CaAgPb2 (P4/nmm) | vdW-DF-cx | formation enthalpy: -0.3 eV per atom
Fe4As3PSe4 (P1, no. 1), P1 ordered phase, 40% dissimilar pairs | r²SCAN | formation enthalpy: -0.2 eV per atom